| compound | case | method | remark | initial-state Ga 1s core-level binding energy shift relative to the Ga average in the defect-free film [eV] | initial-state chemical shift of the Ga 1s XPS binding energy from the same atom's defect-free value [eV] |
|---|---|---|---|---|---|
| amorphous gallium zinc oxide with an atomic Ga:Zn ratio of 5:1 | Ga atom (neighbours O at 1.81, 1.83, 1.90 and 1.93 Å; nearest metal Ga at 2.74 Å; 2.48 Å from the defect) at interstitial H (charge +1; as a hydroxyl; nearest metals Ga at 2.5 Å, Ga at 2.5 Å, Ga at 2.8 Å, Zn at 3.1 Å and Zn at 3.3 Å) | DFT (r2SCAN) | not checked against measurements; a learned potential made the glass; without the cell's charged background, about 0.2 eV higher per unit of positive charge; with the core hole its sign may differ | 0.54 | 0.67 |
| amorphous In-Ga-Zn oxide (In:Ga:Zn = 2:3:1) | Ga atom (bonded to 5 O; 3.79 Å from the defect) at an O vacancy holding two H (charge +2; as one H on metal and a hydroxyl; the missing O was bonded to 1 In and 2 Ga; nearest metals Ga at 1.8 Å, In at 2.2 Å, Ga at 2.5 Å, Ga at 3.4 Å and Ga at 3.8 Å) | DFT (r2SCAN) | not checked against measurements; a learned potential made the glass; without the cell's charged background, about 0.2 eV higher per unit of positive charge; with the core hole its sign may differ | 0.68 | 0.19 |
| amorphous indium gallium oxide with an atomic In:Ga ratio of 1:2 | Ga atom (bonded to 4 O; 3.18 Å from the defect) at interstitial H (charge +1; as a hydroxyl; nearest metals Ga at 2.5 Å, In at 2.9 Å, In at 2.9 Å, Ga at 3.0 Å and Ga at 3.2 Å) | DFT (r2SCAN) | not checked against measurements; a learned potential made the glass; the structure isn't a minimum in HSE06; without the cell's charged background, about 0.2 eV higher per unit of positive charge; with the core hole its sign may differ | -0.45 | 0.01 |
| amorphous Ga2O3 (a-Ga2O3) | Ga atom (neighbours O at 1.90, 1.94, 1.96, 1.96 and 1.98 Å; nearest metal Ga at 2.88 Å; 2.7 Å from the defect) at an O vacancy (charge +2; the missing O was bonded to 4 Ga; nearest metals Ga at 2.0 Å, Ga at 2.1 Å, Ga at 2.5 Å, Ga at 2.7 Å and Ga at 3.1 Å) | DFT (r2SCAN) | not checked against measurements; a learned potential made the glass; without the cell's charged background, about 0.2 eV higher per unit of positive charge; with the core hole its sign may differ | 0.23 | 0.34 |